Calculated properties

At the PBEsol level, sodium on the scandium site (site 1 of 2) in Sc2S3 [Fddd, orthorhombic] (1 in 16) (remark: doubtful) shows a substitutional energy of 5.4 eV.

According to MACE-MPA-0 (machine-learned potential), Mn substituting for Ir in L12 TiIr3 [Pm-3m] (1 in 24) has a substitutional energy of 0.7 eV.

According to PBEsol, scandium on the titanium site (7-fold site) in Ti5Se4 [I4/m, tetragonal] (1 in 15) has a substitutional energy of -0.2 eV.

At the r2SCAN level, Re substituting for Hg in cinnabar-type HgSe [P3221] (1 in 12) shows a substitutional energy of 2.5 eV.

According to r2SCAN, nickel on the ruthenium site in Ru3Ir [P6_3/mmc, hexagonal] (1 in 18) has a substitutional energy of 0.5 eV.

At the optB86b-vdW level, tin on the tantalum site (3-fold site) in Ba5Ta4O15 [P-3m1, trigonal] (1 in 4) (remark: doubtful: it includes the strain energy of another functional's geometry) shows a substitutional energy of 7.0 eV.

According to HSE06, strontium on the potassium site in KNaNb2O6 [Pm, monoclinic] (1 in 4) (remark: doubtful: it includes the strain energy of another functional's geometry) has a substitutional energy of -1.9 eV.

At the vdW-DF2 level, Pt substituting for Ni (site 1 of 4) in Ti4Ni4Ge3Si5 [Pm] (1 in 8) (remark: doubtful: it includes the strain energy of another functional's geometry) shows a substitutional energy of -0.4 eV.

At the PET-OMat-S (machine-learned potential) level, Mn substituting for Cr (site 2 of 2) in LaCr4Se8 [R-3m] (1 in 8) shows a substitutional energy of 0.0 eV.

At the HSE06 level, titanium on the gadolinium site in GdNiO3 [R-3c, rhombohedral] (1 in 8) (remark: doubtful: it includes the strain energy of another functional's geometry) shows a substitutional energy of 0.5 eV.

According to PBEsol, sulfur on the bromine site in ThPo2Br2 [C2/m, monoclinic] (1 in 12) has a substitutional energy of 0.7 eV.

At the r²SCAN+rVV10 level, N substituting for O (3-fold site) in La2PbSnO6 [R3] (1 in 24) shows a substitutional energy of 4.7 eV.

According to PET-OMat-S (machine-learned potential), silver on the zinc site in ilmenite-type ZnTiO3 (1 in 8) has a substitutional energy of 3.3 eV.

According to r2SCAN, Ti substituting for Mn in ScMnPd6 [P4/mmm] (1 in 4) has a substitutional energy of -1.3 eV.

According to vdW-DF-cx, vanadium on the tungsten site in WSi4C5 [R3m, rhombohedral] (1 in 4) (remark: doubtful: it includes the strain energy of another functional's geometry) has a substitutional energy of -1.0 eV.

According to optB88-vdW, vanadium on the molybdenum site in MoCuAl4 [P4/mmm, tetragonal] (1 in 4) (remark: doubtful: it includes the strain energy of another functional's geometry) has a substitutional energy of 0.1 eV.

At the r²SCAN+rVV10+SOC level, Sb substituting for Sn in A15 Nb3Sn [Pm-3n] (1 in 8) shows a substitutional energy of -0.5 eV.

At the PET-MAD-S 1.6 (machine-learned potential) level, Rh substituting for Y in Y2C3N6 [P-1] (1 in 6) shows a substitutional energy of 8.2 eV.

At the PBEsol level, niobium on the zirconium site (site 1 of 2) in Zr4ZnGaC2 [P-6m2, hexagonal] (1 in 16) shows a substitutional energy of 0.1 eV.

At the LDA level, bismuth on the selenium site (site 1 of 2) in Cu2HgSnSSe3 [Cm, monoclinic] (1 in 12) (remark: doubtful: it includes the strain energy of another functional's geometry) shows a substitutional energy of 1.3 eV.

According to r2SCAN, Ni substituting for Rh in CaAgRhH6 [F-43m] (1 in 4) has a substitutional energy of 2.1 eV.

At the r²SCAN+SOC level, I substituting for Se in rock-salt ScSe [Fm-3m] (1 in 16) shows a substitutional energy of 2.7 eV.

At the MACE-MPA-0 (machine-learned potential) level, Fe substituting for Ni in CoNiZn2 [Fm-3m] (1 in 8) shows a substitutional energy of 0.6 eV.

At the r2SCAN level, Sb substituting for Ge (site 2 of 2) in La8PtGe5 [I-4] (1 in 10) shows a substitutional energy of -0.8 eV.